formula	space group	functional	atomic volume [Å^3/atom]
C2GeSi5	Pmm2	HSE06	15.1
AgCa2Sn	Fm-3m	r2SCAN	26.6
GaInNa2Se4	I-4	PBEsol	28.0
S2Se4Zr3	R3	vdW-DF3-opt1	23.8